DFT results

Task: estimate the DFT (r2SCAN) result for (110) cleavage through a layer of interstitial H in indium(III) phosphide (space group F-43m, #216) (2.03 H per nm² or 1 per 2 primitive cells of the plane, neutral cell, cut between atomic planes 2.09 Å apart, with In and P outermost on both sides).
Answer: traction at a rigid opening displacement of 2.2 Å 2.55 GPa

Q: What does DFT (r2SCAN) give for mode I cleavage on (0001) in germanium monotelluride (space group R3m, #160) (polar rhombohedral structure, cut between atomic planes 2.24 Å apart, with Ge outermost on one side and Te on the other)?
A: The traction at a rigid opening displacement of 1.05 Å is 2.48 GPa, the traction at a rigid opening displacement of 1.4 Å is 2.09 GPa, the traction at a rigid opening displacement of 1.9 Å is 1.46 GPa, the traction at a rigid opening displacement of 2.6 Å is 0.66 GPa and the traction at a rigid opening displacement of 3.6 Å is 0.19 GPa.

Q: What does DFT (r2SCAN) give for cleavage through a sheet of S on N sites in the (10-10) plane of TaN (space group P-6m2) (WC-type structure, 2.95 S per nm² or 1 per 4 primitive cells of the plane, neutral cell, cut between atomic planes 1.70 Å apart, with N outermost on one side and Ta on the other) (remark: r2SCAN probably overstates the clean faces' magnetism)?
A: The traction at a rigid opening displacement of 0.25 Å is 44.5 GPa, the traction at a rigid opening displacement of 0.45 Å is 56.4 GPa, the traction at a rigid opening displacement of 0.55 Å is 57.6 GPa, the traction at a rigid opening displacement of 0.65 Å is 56.4 GPa, the traction at a rigid opening displacement of 0.9 Å is 43.1 GPa and the traction at a rigid opening displacement of 1.4 Å is 9.12 GPa.

Task: estimate the DFT (r2SCAN) result for (10-10) cleavage through a layer of interstitial Fe in aluminum nitride (space group P63mc, #186) (wurtzite structure, 1.62 Fe per nm² or 1 per 4 primitive cells of the plane, neutral cell, cut between atomic planes 1.79 Å apart, with Al and N outermost on both sides).
Answer: traction at a rigid opening displacement of 0.25 Å 31.7 GPa, traction at a rigid opening displacement of 0.45 Å 37.0 GPa, traction at a rigid opening displacement of 0.65 Å 35.2 GPa, traction at a rigid opening displacement of 0.9 Å 29.1 GPa, traction at a rigid opening displacement of 1.4 Å 17.1 GPa and traction at a rigid opening displacement of 2.2 Å 5.12 GPa

Q: What does DFT (r2SCAN) give for cleavage on the (110) plane of TiO2 (space group I41/amd) (anatase structure, cut between atomic planes 1.34 Å apart, with Ti and O outermost on both sides)?
A: The traction at a rigid opening displacement of 1.05 Å is 24.5 GPa, the traction at a rigid opening displacement of 1.4 Å is 16.6 GPa, the traction at a rigid opening displacement of 1.9 Å is 8.70 GPa, the traction at a rigid opening displacement of 2.6 Å is 3.28 GPa and the traction at a rigid opening displacement of 3.6 Å is 0.76 GPa.

Q: What does DFT (r2SCAN) give for (111) cleavage through a layer of interstitial Ni in silicon (space group Fd-3m, #227) (1.95 Ni per nm² or 1 per 4 primitive cells of the plane, neutral cell, cut between atomic planes 2.36 Å apart)?
A: The traction at a rigid opening displacement of 0.25 Å is 16.3 GPa, the traction at a rigid opening displacement of 0.45 Å is 20.0 GPa, the traction at a rigid opening displacement of 0.56 Å is 20.5 GPa, the traction at a rigid opening displacement of 0.65 Å is 20.2 GPa, the traction at a rigid opening displacement of 0.9 Å is 18.7 GPa and the traction at a rigid opening displacement of 2.2 Å is 4.48 GPa.

Q: What does DFT (r2SCAN) give for mode I cleavage on (111) in iron monoaluminide (space group Pm-3m, #221) (cut between atomic planes 0.82 Å apart, with Fe outermost on one side and Al on the other) (remark: a lower, probably false magnetic state was set aside)?
A: The traction at a rigid opening displacement of 0.15 Å is 20.4 GPa, the traction at a rigid opening displacement of 0.3 Å is 31.9 GPa, the traction at a rigid opening displacement of 0.45 Å is 37.6 GPa, the traction at a rigid opening displacement of 0.6 Å is 39.6 GPa, the traction at a rigid opening displacement of 0.65 Å is 39.8 GPa and the traction at a rigid opening displacement of 0.8 Å is 38.8 GPa.

Q: What does DFT (r2SCAN) give for cleavage through a sheet of Ir on Cu sites in the (100) plane of Cu (space group Fm-3m) (3.92 Ir per nm² or 1 per 4 primitive cells of the plane, neutral cell, cut between atomic planes 1.79 Å apart)?
A: The traction at a rigid opening displacement of 2.2 Å is 5.05 GPa.

Task: estimate the DFT (r2SCAN) result for mode I cleavage on (100) in boron phosphide (space group F-43m, #216) (cut between atomic planes 1.13 Å apart, with P outermost on one side and B on the other).
Answer: traction at a rigid opening displacement of 1.4 Å 22.6 GPa, traction at a rigid opening displacement of 1.9 Å 7.58 GPa, traction at a rigid opening displacement of 2.6 Å 2.33 GPa and traction at a rigid opening displacement of 3.6 Å 0.54 GPa

Task: estimate the DFT (r2SCAN) result for mode I cleavage on (100) in copper dialuminide (space group I4/mcm, #140) (C16 structure, a cut that shares one atomic plane's atoms between the two sides, with Al outermost on both sides) (remark: this cut was chosen for its relaxed work, and a flat one may break fewer bonds).
Answer: traction at a rigid opening displacement of 0.15 Å 8.98 GPa, traction at a rigid opening displacement of 0.3 Å 15.0 GPa, traction at a rigid opening displacement of 0.45 Å 18.1 GPa, traction at a rigid opening displacement of 0.6 Å 19.2 GPa, traction at a rigid opening displacement of 0.65 Å 19.3 GPa and traction at a rigid opening displacement of 0.8 Å 18.8 GPa

Task: estimate the DFT (r2SCAN) result for cleavage on the (001) plane of Mo2C (space group Pbcn) (ζ-Fe2N-type structure, axes a < c < b, a cut that shares one atomic plane's atoms between the two sides, with C outermost on both sides) (remark: this cut was chosen for its relaxed work, and a flat one may break fewer bonds).
Answer: traction at a rigid opening displacement of 1.4 Å 29.0 GPa, traction at a rigid opening displacement of 1.9 Å 14.2 GPa, traction at a rigid opening displacement of 2.6 Å 4.58 GPa and traction at a rigid opening displacement of 3.6 Å 1.00 GPa

Task: estimate the DFT (r2SCAN) result for cleavage on the (0001) plane of IrAl3 (space group P63/mmc) (Na3As-type structure, cut between atomic planes 1.24 Å apart, with Al outermost on both sides) (remark: r2SCAN probably overstates the clean faces' magnetism).
Answer: traction at a rigid opening displacement of 1.05 Å 16.9 GPa, traction at a rigid opening displacement of 1.4 Å 10.2 GPa, traction at a rigid opening displacement of 1.9 Å 4.67 GPa, traction at a rigid opening displacement of 2.6 Å 1.87 GPa and traction at a rigid opening displacement of 3.6 Å 0.52 GPa

Task: estimate the DFT (PBEsol) result for cleavage along a (100) plane doped with Sn at Fe sites in iron (space group Im-3m, #229) (3.22 Sn per nm² or 1 per 4 primitive cells of the plane, neutral cell, cut between atomic planes 1.39 Å apart).
Answer: traction at a rigid opening displacement of 0.25 Å 23.8 GPa, traction at a rigid opening displacement of 0.45 Å 32.1 GPa, traction at a rigid opening displacement of 0.59 Å 33.6 GPa, traction at a rigid opening displacement of 0.65 Å 33.3 GPa, traction at a rigid opening displacement of 0.9 Å 27.7 GPa and traction at a rigid opening displacement of 1.4 Å 17.9 GPa

Q: What does DFT (r2SCAN) give for mode I cleavage on (0001) in platinum cobalt oxide (space group R-3m, #166) (delafossite structure, cut between atomic planes 2.00 Å apart, with O outermost on one side and Pt on the other) (remark: r2SCAN probably overstates the clean faces' magnetism)?
A: The traction at a rigid opening displacement of 0.15 Å is 33.9 GPa, the traction at a rigid opening displacement of 0.3 Å is 45.0 GPa, the traction at a rigid opening displacement of 0.36 Å is 45.8 GPa, the traction at a rigid opening displacement of 0.45 Å is 44.8 GPa, the traction at a rigid opening displacement of 0.6 Å is 40.1 GPa and the traction at a rigid opening displacement of 0.8 Å is 30.9 GPa.

Q: What does DFT (r2SCAN) give for mode I cleavage on (10-10) in palladium silicide (space group P-62m, #189) (Fe2P-type structure, cut between atomic planes 1.49 Å apart, with Pd and Si outermost on one side and Pd on the other)?
A: The traction at a rigid opening displacement of 1.4 Å is 13.7 GPa, the traction at a rigid opening displacement of 1.9 Å is 7.50 GPa, the traction at a rigid opening displacement of 2.6 Å is 2.94 GPa and the traction at a rigid opening displacement of 3.6 Å is 0.64 GPa.

Q: What does DFT (r2SCAN) give for mode I cleavage on (0001) in rhenium (space group P63/mmc, #194) (cut between atomic planes 2.23 Å apart) (remark: in r2SCAN the structure is unstable, or nearly so, even before it's strained)?
A: The traction at a rigid opening displacement of 1.05 Å is 31.9 GPa, the traction at a rigid opening displacement of 1.4 Å is 21.3 GPa, the traction at a rigid opening displacement of 1.9 Å is 11.1 GPa, the traction at a rigid opening displacement of 2.6 Å is 3.95 GPa and the traction at a rigid opening displacement of 3.6 Å is 0.84 GPa.